DFT results

At the PBE0 level, VBrCl (space group #8) shows a maximum local spin moment of 2.461 μB. According to HSE06, MnCr2O4 (manganese chromite) (space group #216) (+2% (001) biaxial strain) has a maximum local spin moment of 4.033 μB.